Computed values

MnO3Zr (R3c), under biaxial strain of -0.75% in the (0001) plane by MS2 => maximum spin magnetic moment on a single atom 4.418 μB